Computed values

formula & space group & case & functional & remark & result \\
\hline
Ba$_{3}$Lu$_{2}$O$_{6}$ & #139 & - & SCAN+rVV10 & - & hole effective mass (harmonic mean over directions) 1.468 m_0 \\
ordered Cs$_{0.5}$Li$_{0.5}$I & #71 & - & DFT-PBEsol & - & formation energy from the elements -1.55 eV/atom \\
In2Ga3AsSb4 & Imm2 & - & DFT-HSE06 & doubtful: it includes the strain energy of another functional's geometry & formation energy from the elements -0.24 eV/atom \\
AlBN2 & P-4m2 & +2% biaxial strain in the (001) plane & DFT-r2SCAN & without LO-TO splitting & highest phonon wavenumber at q = 0 (without LO–TO splitting) 1055 cm-1 \\
ordered YAl$_{0.5}$In$_{0.5}$O$_{3}$ & #8 & -1% biaxial strain in the (100) plane & PET-MAD-S 1.6 (machine-learned potential) & without LO-TO splitting & highest phonon wavenumber at q = 0 (without LO–TO splitting) 752 cm-1 \\
Sr$_{2}$Cu$_{3}$Sn & #166 & - & DFT-r2SCAN & - & product of resistivity and electron mean free path along the c direction 11.26 10⁻¹⁶ Ω m² \\
Mo$_{4}$Ag & #87 & - & DFT-r2SCAN & - & formation energy from the elements 0.39 eV/atom \\
GaAsO$_{3}$ & #160 & - & DFT-r2SCAN & - & average volume per atom 12.5 Å3/atom \\
Cu$_{2}$MnSnSSe$_{3}$ & #8 & - & r2SCAN+rVV10 & - & net magnetization 0.62 μB per atom \\
Hf$_{2}$ZrIr$_{6}$Pt$_{3}$ & #12 & -0.75% biaxial strain in the (001) plane & DFT-PBEsol & - & near-Fermi-level density of states (DOS, window half-width ≈ 0.4 eV) 0.500 states/eV per atom; ΔE vs. the undeformed cell 3.541 meV atom⁻¹; mean in-plane normal stress in the tension-positive convention -5.041 GPa \\
NaCl-type indium phosphide & - & - & DFT (LDA) & - & near-Fermi-level density of states (DOS, window half-width ≈ 0.2 eV) 0.516 states/eV per atom; average electron speed at the Fermi level 7.879 10⁵ m/s \\
TiP$_{2}$O$_{6}$F$_{2}$ & #164 & -0.75% biaxial strain in the (0001) plane & HSE06+D3 & - & average volume per atom 12.9 Å3/atom \\
HfTiMo2N4 & P2/m & - & PET-MAD-S 1.6 (machine-learned potential) & - & bulk modulus B 272 GPa \\
ordered Al$_{0.4}$Sc$_{0.6}$N & #12 & - & PET-MAD-S 1.6 (machine-learned potential) & - & bulk modulus B 210 GPa \\
HfMo$_{2}$VC$_{4}$ & #123 & - & r2SCAN+SOC & - & near-Fermi-level density of states (DOS, window half-width ≈ 0.2 eV) 0.459 states/eV per atom \\
Be$_{3}$ZnS$_{3}$Te & #160 & - & HISS & - & average volume per atom 17.4 Å3/atom \\
Ag2In & Immm & - & DFT-PBEsol & - & formation energy from the elements -0.05 eV/atom \\
TiPtIn & #194 & - & DFT (LDA) & - & calculated E$_{gap}$ 0.00 eV \\
Sc6Ga2N & Fm-3m & +1% biaxial strain in the (001) plane, other dimensions held & DFT-PBEsol & - & near-Fermi-level density of states (DOS, window half-width ≈ 0.2 eV) 0.840 states/eV per atom; ΔE vs. the undeformed cell 2.367 meV atom⁻¹; mean in-plane normal stress in the tension-positive convention 1.927 GPa \\
ordered W$_{0.5}$Mo$_{0.5}$Al & #6 & - & DFT-r2SCAN & doubtful & average electron speed at the Fermi level 5.191 10⁵ m/s \\
Pb$_{2}$HgSe$_{2}$Te & #164 & - & DFT-r2SCAN & doubtful: the gap is so narrow that the bands may be inverted & hole effective mass (harmonic mean over directions) 0.562 m_0 \\
HfAu$_{2}$ & #139 & - & DFT-PBEsol & - & formation energy from the elements -0.61 eV/atom \\
CoSnGe & #216 & - & DFT-PBEsol & - & average volume per atom 16.9 Å3/atom \\
BAl$_{4}$As$_{4}$Sb & #44 & - & PET-OMAD-S (machine-learned potential) & - & formation energy from the elements -0.14 eV/atom \\
CSi$_{5}$ & #12 & - & revTPSS & - & near-Fermi-level density of states (DOS, window half-width ≈ 0.4 eV) 0.077 states/eV per atom \\
MgPb4SeTe4 & Imm2 & on the lattice of MgHg4SeTe4 & DFT-r2SCAN & - & lowest optical-branch frequency at the BZ center (negative for an imaginary mode) -62.90 cm-1 \\
LaZnInGa$_{2}$ & #44 & on the lattice of LaAuInGa2 & PBEsol+D3 & - & near-Fermi-level density of states (DOS, window half-width ≈ 0.2 eV) 0.303 states/eV per atom \\
ordered AlP$_{0.4}$Sb$_{0.4}$As$_{0.2}$ & #1 & - & DFT-r2SCAN & - & D$_{calc}$ 3.532 g/cc; avg. NN distance r$_{NN}$ 2.448 Å; cell parameter a 5.792 Å; unit-cell parameter b 7.070 Å; lattice parameter c 7.102 Å; average distance from As to its 4 nearest neighbors 2.474 Å \\
Sr$_{4}$CaCdO$_{6}$ & #12 & - & DFT-HSE06 & - & calculated E$_{gap}$ 4.25 eV \\
Ba$_{2}$AgPO$_{6}$ & #87 & - & DFT-PBEsol & - & lowest optical-branch frequency at the BZ center (negative for an imaginary mode) 70.24 cm-1 \\
Au$_{2}$Sn & #140 & - & SCAN & doubtful: it includes the strain energy of another functional's geometry & formation energy from the elements -0.07 eV/atom \\
ZrWS$_{4}$ & #8 & - & r2SCAN+D3(BJ)-ATM & - & formation energy from the elements -1.21 eV/atom \\